Mn2Pd3CuIn2 (R3m) | DFT-r2SCAN | plasma frequency: 6.12 eV | rms Fermi velocity: 8.30 ×10⁵ m/s | resistivity times mean free path: 11.7 ×10⁻¹⁶ Ω m² | lowest plasma frequency: 5.55 eV | highest plasma frequency: 6.39 eV | resistivity times mean free path along best axis: 10.8 ×10⁻¹⁶ Ω m²
Y3Ru2Ag (P4/mmm) | DFT-r2SCAN | plasma frequency: 4.24 eV | rms Fermi velocity: 5.70 ×10⁵ m/s | resistivity times mean free path: 16.6 ×10⁻¹⁶ Ω m² | lowest plasma frequency: 3.46 eV | highest plasma frequency: 5.47 eV | resistivity times mean free path along best axis: 10.2 ×10⁻¹⁶ Ω m²
TiFeIrSn (F-43m) | DFT-r2SCAN | plasma frequency: 2.98 eV | rms Fermi velocity: 3.99 ×10⁵ m/s | resistivity times mean free path: 22.4 ×10⁻¹⁶ Ω m²
Mg5Zn2Al (P63/mmc) | DFT-r2SCAN | plasma frequency: 5.19 eV | rms Fermi velocity: 8.48 ×10⁵ m/s | resistivity times mean free path: 16.4 ×10⁻¹⁶ Ω m² | lowest plasma frequency: 4.44 eV | highest plasma frequency: 5.53 eV | resistivity times mean free path along best axis: 14.4 ×10⁻¹⁶ Ω m²
Y6RuCu5 (Cmmm) | DFT-r2SCAN | plasma frequency: 4.18 eV | rms Fermi velocity: 4.52 ×10⁵ m/s | resistivity times mean free path: 13.4 ×10⁻¹⁶ Ω m² | lowest plasma frequency: 4.03 eV | highest plasma frequency: 4.31 eV | resistivity times mean free path along best axis: 12.6 ×10⁻¹⁶ Ω m²
Ca3PtGa3Sn2 (P-62m) | DFT-r2SCAN | plasma frequency: 3.43 eV | rms Fermi velocity: 6.45 ×10⁵ m/s | resistivity times mean free path: 28.2 ×10⁻¹⁶ Ω m² | lowest plasma frequency: 3.06 eV | highest plasma frequency: 3.60 eV | resistivity times mean free path along best axis: 26.5 ×10⁻¹⁶ Ω m²
Bi2Cu2ScO4Se2 (I4/mmm) | r2SCAN+rVV10 | plasma frequency: 1.88 eV | rms Fermi velocity: 3.45 ×10⁵ m/s | resistivity times mean free path: 49.0 ×10⁻¹⁶ Ω m² | lowest plasma frequency: 0.47 eV | highest plasma frequency: 2.28 eV | resistivity times mean free path along best axis: 33.4 ×10⁻¹⁶ Ω m²
Sc8Sb3PTe4 (R-3m) | DFT-r2SCAN | plasma frequency: 3.09 eV | rms Fermi velocity: 3.96 ×10⁵ m/s | resistivity times mean free path: 21.9 ×10⁻¹⁶ Ω m² | lowest plasma frequency: 2.79 eV | highest plasma frequency: 3.23 eV | resistivity times mean free path along best axis: 19.9 ×10⁻¹⁶ Ω m²
Y6TeS12 (R-3) | DFT-r2SCAN | plasma frequency: 0.49 eV | rms Fermi velocity: 1.27 ×10⁵ m/s | resistivity times mean free path: 318 ×10⁻¹⁶ Ω m² | lowest plasma frequency: 0.39 eV | highest plasma frequency: 0.54 eV | resistivity times mean free path along best axis: 284 ×10⁻¹⁶ Ω m²
Ti2CoAs (P21/m) | DFT-r2SCAN | plasma frequency: 2.72 eV | rms Fermi velocity: 2.57 ×10⁵ m/s | resistivity times mean free path: 18.2 ×10⁻¹⁶ Ω m² | lowest plasma frequency: 2.34 eV | highest plasma frequency: 2.91 eV | resistivity times mean free path along best axis: 15.5 ×10⁻¹⁶ Ω m²
Ta3VRu2 (Cmmm) | DFT-r2SCAN | plasma frequency: 3.01 eV | rms Fermi velocity: 3.38 ×10⁵ m/s | resistivity times mean free path: 20.8 ×10⁻¹⁶ Ω m² | lowest plasma frequency: 2.92 eV | highest plasma frequency: 3.13 eV | resistivity times mean free path along best axis: 19.2 ×10⁻¹⁶ Ω m²
Li3Ba6I14 (P3) | r2SCAN+rVV10 | plasma frequency: 0.76 eV | rms Fermi velocity: 2.28 ×10⁵ m/s | resistivity times mean free path: 218 ×10⁻¹⁶ Ω m² | lowest plasma frequency: 0.36 eV | highest plasma frequency: 1.21 eV | resistivity times mean free path along best axis: 90.9 ×10⁻¹⁶ Ω m²
Ag3Cl3F (Cmcm) | r2SCAN+rVV10 | plasma frequency: 2.63 eV | rms Fermi velocity: 4.06 ×10⁵ m/s | resistivity times mean free path: 30.4 ×10⁻¹⁶ Ω m² | lowest plasma frequency: 0.37 eV | highest plasma frequency: 4.00 eV | resistivity times mean free path along best axis: 13.2 ×10⁻¹⁶ Ω m²
Y2NiRh4B4 (Fmmm) | DFT-r2SCAN | plasma frequency: 3.24 eV | rms Fermi velocity: 3.77 ×10⁵ m/s | resistivity times mean free path: 18.9 ×10⁻¹⁶ Ω m² | lowest plasma frequency: 2.71 eV | highest plasma frequency: 3.67 eV | resistivity times mean free path along best axis: 15.6 ×10⁻¹⁶ Ω m²
TaMo3Fe8 (P3m1) | DFT-r2SCAN | plasma frequency: 2.60 eV | rms Fermi velocity: 2.42 ×10⁵ m/s | resistivity times mean free path: 18.8 ×10⁻¹⁶ Ω m² | lowest plasma frequency: 2.51 eV | highest plasma frequency: 2.64 eV | resistivity times mean free path along best axis: 18.4 ×10⁻¹⁶ Ω m²
Na2NiRhO4 (P2/m) | r2SCAN+U | plasma frequency: 1.64 eV | rms Fermi velocity: 1.74 ×10⁵ m/s | resistivity times mean free path: 37.1 ×10⁻¹⁶ Ω m² | lowest plasma frequency: 0.66 eV | highest plasma frequency: 2.37 eV | resistivity times mean free path along best axis: 19.5 ×10⁻¹⁶ Ω m²
TlPdSe (C2/m) | r2SCAN+rVV10 | plasma frequency: 1.66 eV | rms Fermi velocity: 4.70 ×10⁵ m/s | resistivity times mean free path: 89.0 ×10⁻¹⁶ Ω m² | lowest plasma frequency: 0.86 eV | highest plasma frequency: 2.10 eV | resistivity times mean free path along best axis: 55.2 ×10⁻¹⁶ Ω m²
BaIn4Sn2 (P42/mnm) | DFT-r2SCAN | plasma frequency: 4.13 eV | rms Fermi velocity: 7.36 ×10⁵ m/s | resistivity times mean free path: 23.0 ×10⁻¹⁶ Ω m² | lowest plasma frequency: 3.68 eV | highest plasma frequency: 4.91 eV | resistivity times mean free path along best axis: 17.5 ×10⁻¹⁶ Ω m²
La2Pd4AgSn3 (P-4m2) | DFT-r2SCAN | plasma frequency: 4.03 eV | rms Fermi velocity: 4.76 ×10⁵ m/s | resistivity times mean free path: 15.8 ×10⁻¹⁶ Ω m² | lowest plasma frequency: 3.12 eV | highest plasma frequency: 4.42 eV | resistivity times mean free path along best axis: 13.4 ×10⁻¹⁶ Ω m²
V10Ge3Si3 (Fmm2) | DFT-r2SCAN | plasma frequency: 1.32 eV | rms Fermi velocity: 1.74 ×10⁵ m/s | resistivity times mean free path: 54.4 ×10⁻¹⁶ Ω m² | lowest plasma frequency: 1.27 eV | highest plasma frequency: 1.38 eV | resistivity times mean free path along best axis: 52.4 ×10⁻¹⁶ Ω m²
Ba2PdInO6 (Fm-3m) | DFT-r2SCAN | plasma frequency: 1.34 eV | rms Fermi velocity: 1.29 ×10⁵ m/s | resistivity times mean free path: 37.0 ×10⁻¹⁶ Ω m² | spin polarisation of current: -100 %
MoNi3Zn2 (P4/mmm) | DFT-r2SCAN | plasma frequency: 5.01 eV | rms Fermi velocity: 4.64 ×10⁵ m/s | resistivity times mean free path: 10.1 ×10⁻¹⁶ Ω m² | lowest plasma frequency: 4.65 eV | highest plasma frequency: 5.17 eV | resistivity times mean free path along best axis: 9.41 ×10⁻¹⁶ Ω m²
V8MoCr2 (C2/m) | DFT-r2SCAN | plasma frequency: 4.77 eV | rms Fermi velocity: 2.99 ×10⁵ m/s | resistivity times mean free path: 7.04 ×10⁻¹⁶ Ω m² | lowest plasma frequency: 3.61 eV | highest plasma frequency: 6.15 eV | resistivity times mean free path along best axis: 4.40 ×10⁻¹⁶ Ω m²
TlAgBiBr6 (P-31c) | r2SCAN+rVV10 | plasma frequency: 1.44 eV | rms Fermi velocity: 1.96 ×10⁵ m/s | resistivity times mean free path: 51.1 ×10⁻¹⁶ Ω m² | lowest plasma frequency: 1.36 eV | highest plasma frequency: 1.57 eV | resistivity times mean free path along best axis: 44.6 ×10⁻¹⁶ Ω m²
Pd6CuAs (I4/mmm) | DFT-r2SCAN | plasma frequency: 4.10 eV | rms Fermi velocity: 4.14 ×10⁵ m/s | resistivity times mean free path: 13.6 ×10⁻¹⁶ Ω m² | lowest plasma frequency: 3.87 eV | highest plasma frequency: 4.21 eV | resistivity times mean free path along best axis: 12.1 ×10⁻¹⁶ Ω m²
Ca2PdGe (P21/m) | DFT-r2SCAN | plasma frequency: 2.10 eV | rms Fermi velocity: 4.15 ×10⁵ m/s | resistivity times mean free path: 50.3 ×10⁻¹⁶ Ω m² | lowest plasma frequency: 0.95 eV | highest plasma frequency: 3.26 eV | resistivity times mean free path along best axis: 22.4 ×10⁻¹⁶ Ω m²
Sc3Ag2Al4 (C2/m) | DFT-r2SCAN | plasma frequency: 3.62 eV | rms Fermi velocity: 3.89 ×10⁵ m/s | resistivity times mean free path: 15.7 ×10⁻¹⁶ Ω m² | lowest plasma frequency: 3.15 eV | highest plasma frequency: 3.98 eV | resistivity times mean free path along best axis: 13.3 ×10⁻¹⁶ Ω m²
LaNi2B2C (I4/mmm) | DFT-r2SCAN | plasma frequency: 4.53 eV | rms Fermi velocity: 5.07 ×10⁵ m/s | resistivity times mean free path: 12.4 ×10⁻¹⁶ Ω m² | lowest plasma frequency: 3.79 eV | highest plasma frequency: 4.87 eV | resistivity times mean free path along best axis: 10.4 ×10⁻¹⁶ Ω m²
Sc3Pd2Al3 (P-62m) | DFT-r2SCAN | plasma frequency: 3.89 eV | rms Fermi velocity: 4.27 ×10⁵ m/s | resistivity times mean free path: 15.5 ×10⁻¹⁶ Ω m² | lowest plasma frequency: 2.75 eV | highest plasma frequency: 5.49 eV | resistivity times mean free path along best axis: 8.56 ×10⁻¹⁶ Ω m²
La2CuIn2 (C2/m) | DFT-r2SCAN | plasma frequency: 2.23 eV | rms Fermi velocity: 2.38 ×10⁵ m/s | resistivity times mean free path: 26.4 ×10⁻¹⁶ Ω m² | lowest plasma frequency: 1.92 eV | highest plasma frequency: 2.64 eV | resistivity times mean free path along best axis: 20.2 ×10⁻¹⁶ Ω m²
Ba3Sn4Ge2 (C2/m) | DFT-r2SCAN | plasma frequency: 0.84 eV | rms Fermi velocity: 4.68 ×10⁵ m/s | resistivity times mean free path: 361 ×10⁻¹⁶ Ω m² | lowest plasma frequency: 0.52 eV | highest plasma frequency: 1.11 eV | resistivity times mean free path along best axis: 222 ×10⁻¹⁶ Ω m²
Ta3Nb (P4/mmm) | DFT-r2SCAN | plasma frequency: 8.38 eV | rms Fermi velocity: 6.10 ×10⁵ m/s | resistivity times mean free path: 4.56 ×10⁻¹⁶ Ω m² | lowest plasma frequency: 8.26 eV | highest plasma frequency: 8.61 eV | resistivity times mean free path along best axis: 4.23 ×10⁻¹⁶ Ω m²